First-principles data

With transition-state theory on r2SCAN+rVV10 (no better than guessing on published processes), we obtain for the initial uptake of HfCl4 after the inhibitor 3-hexyne (100 Pa; a full layer wherever it stays) on bare Cu(111) vs. β-Si<sub>3</sub>N<sub>4</sub>(0001), σ(OH) = 6.0 nm⁻², σ(NH) = 6.0 nm⁻² (10 Pa precursor partial pressure) (remark: this method missed its lab check on sticking probabilities; first steps on ideal surfaces, not a film's selectivity; the limits are for a further step that takes 1 s or no time; the slab has a lower form; this approach missed its lab check on selectivity; uptake on Cu(111) is rough; uptake on hydroxylated Si3N4 may be too low) a lower limit of log10 of the uptake rate on Cu(111) over that on hydroxylated Si<sub>3</sub>N<sub>4</sub> at 250 °C of -10.5, a lower limit of log10 of the uptake rate on Cu(111) over that on hydroxylated Si<sub>3</sub>N<sub>4</sub> at 350 °C of -5.1, an upper bound on log₁₀(r_Cu(111)/r_Si<sub>3</sub>N<sub>4</sub>) for hydroxylated Si<sub>3</sub>N<sub>4</sub> at 250 °C of 6.4 and an upper bound on log₁₀(r_Cu(111)/r_Si<sub>3</sub>N<sub>4</sub>) for hydroxylated Si<sub>3</sub>N<sub>4</sub> at 350 °C of 5.9.